{"formula": "amorphous InGaZnO₄ (a-InGaZnO₄)", "case": "O atom (bonded to 1 Ga and 2 Zn at 1.86 to 1.96 Å), defect-free, melt-quenched sample 4", "xc": "r2SCAN with semicore states", "remark": "such values missed their lab check; a learned potential made the glass", "nuclear quadrupole coupling constant C_Q of ¹⁷O [MHz]": 5.53}